Task: estimate the MACE-MPA-0 (machine-learned potential) result for chalcopyrite CdSnAs2.
Answer: incompressibility 47 GPa

Q: What does DFT-PBEsol give for potassium substituting for strontium (KSr) (site 3 of 3) in Sr3CaFe4O12 (space group Amm2, #38) (1 of 6 replaced) (remark: doubtful: the k-mesh, or the interpolation on it, may be too coarse)?
A: The cell length a is 7.504 Å, the unit-cell parameter b is 7.510 Å, the unit cell dimension c is 7.523 Å and the relative change in volume per atom is -0.551 %.

Q: What does optPBE-vdW give for gold substituting for magnesium (AuMg) in Mg2Y3Al (space group P-3m1, #164) (1 of 12 replaced) (remark: doubtful: it includes the strain energy of another functional's geometry)?
A: The ΔE_sub is -1.47 eV.

Q: What does DFT-r2SCAN give for a (110) slab of MoMnAs (space group F-43m, #216) (11.9 Å slab) (remark: doubtful)?
A: The magnetic moment is 0.23 Bohr magnetons per atom.

Task: estimate the PET-OMat-S (machine-learned potential) result for W6Ag (space group C2/m, #12).
Answer: softest optical mode frequency at q = 0 (negative if unstable) 117.4 1/cm

Task: estimate the DFT (LDA) result for Sb2AsS2 (space group C2/m, #12).
Answer: average DOS within approximately ±0.4 eV of the Fermi level 0.051 states/eV per atom

Q: What does HSE12s give for a (100) slab of MnPdP (space group P4/nmm, #129) (7.3 Å slab) (remark: doubtful)?
A: The average DOS within approximately ±0.2 eV of the Fermi level is 0.248 states/eV per atom.

Task: estimate the DFT-HSE06 result for a (11-20) slab of CoCuSn2 (space group P-6m2, #187) (10.0 Å slab).
Answer: calculated electronic band gap 0.00 eV

Task: estimate the DFT-PBEsol result for the (100) surface of Ni4Zn3Ge (space group I4/mmm) (9.6 Å film).
Answer: average DOS within approximately ±0.2 eV of the Fermi level 0.538 states/eV per atom

Q: What does DFT-PBEsol give for sulfur substituting for tellurium (STe) in PbGeTeO6 (space group P312, #149) (1 of 6 replaced)?
A: The ΔE_sub is 1.01 eV.

Task: estimate the PET-OMat-S (machine-learned potential) result for Co5RuNi6Cu3 (space group P31m).
Answer: cell volume per atom 11.2 Å³ per atom

Q: What does DFT-r2SCAN give for Al substituting for Si (site 2 of 2) in CaSi3 (space group I4/mmm) (1 in 48)?
A: The average DOS within approximately ±0.4 eV of the Fermi level is 0.321 states/eV per atom.

Q: What does WC give for BaPb3Ca4Te8 (space group I4/mmm, #139)?
A: The conduction-band effective mass is 0.14 m₀.

Task: estimate the HSE06+D3(BJ) result for platinum substituting for gold (PtAu) (next to 2 Br) in Au4FBr3 (space group Cmm2, #35) (1 of 16 replaced).
Answer: calculated largest gap near E_F 1.240 eV and calculated E_LUMO − E_HOMO 0.000 eV

Task: estimate the DFT-PBEsol result for a neutral C interstitial in Ti2MoRu (space group P4/mmm) (32-atom cell).
Answer: average DOS within approximately ±0.4 eV of the Fermi level 0.747 states/eV per atom

Q: What does DFT-r2SCAN give for the (110) surface of VSn (space group I4/mmm) (9.0 Å film)?
A: The nearest-neighbor distance averaged over all atoms is 2.543 Å, the height difference between the highest and lowest nuclei in the film is 7.287 Å and the minimum interatomic distance is 2.347 Å.